Calculated properties

We ran LDA on D03 Mn3Si and found that its magnetic moment is 0.3 μB per atom.

When Mn4Al4SiGe3 [I4mm] is calculated with HSE06, the magnetic moment is 1.2 μB per atom.